cubic ordered Al0.75In0.25N (Pm-3m) by PBEsol => volume per atom 9.6 Å3/atom
rhombohedral Co7Nb3W3 (R3m) by PBEsol => volume per atom 12.8 Å3/atom
orthorhombic Nb2RuVO8 (Immm), -2% biaxial strain in the (001) plane by MACE-MPA-0 (machine-learned potential) => volume per atom 11.2 Å3/atom
cubic As2Os2O7 (Fd-3m) by SevenNet-0 (machine-learned potential) => volume per atom 11.8 Å3/atom